With r2SCAN+rVV10, we obtain for tetragonal BaRhAuSb2 in P4/nmm a reflectance at 450 nm of 41 %, a reflectance at 550 nm of 40 %, a reflectance at 633 nm of 48 % and a reflectance at 650 nm of 48 %.
Calculations on monoclinic C20H11NO2 in C2/c with r2SCAN+rVV10 yield a C–H nearest-neighbor distance of 1.08 angstrom, a C–O nearest-neighbor distance of 1.23 angstrom, a C–C nearest-neighbor distance of 1.38 angstrom and a C–N nearest-neighbor distance of 1.39 angstrom.